Simulation summary

Crystal  Case  Theory  Remark  E_bind to an adjacent Cu vacancy (> 0 for attraction) [eV]  Barrier to jump into a neighbouring Cu vacancy [eV]
substitutional W on the Cu site in amorphous Cu50Ta50  avg. over sites  RPBE on r2SCAN geometries  not checked against measurements; a learned potential made the glass; only 1 site gave a value; sites were chosen for an easy hop of the host's atom  -0.13  1.07